Computed values

gaseous TeF6, name: tellurium hexafluoride by ωB97M-V//ωB97X-D3(BJ) -> AEA 3.20 eV
gaseous SiF4(PMe3), name: tetrafluoro(trimethylphosphine)silicon by r2SCAN-D4//ωB97X-D3(BJ) (remark: not checked against measurements; the ion is at best metastable; a dipole-bound anion wouldn't show in this basis) -> AEA to a weakly bound anionic complex of fragments -0.20 eV
gaseous Ir(PF3), name: (trifluorophosphine)iridium by PBE0-D3(BJ)//ωB97X-D3(BJ) (remark: not checked against measurements; includes a large, rough spin-orbit shift; a ground state's spin is unsure) -> AEA 1.15 eV, vertical detachment energy (VDE) of the anion 1.36 eV
gaseous B(allyl)Me, name: (allyl)(methyl)boron by ωB97M-V//ωB97X-D3(BJ) (remark: not checked against measurements) -> AEA 1.12 eV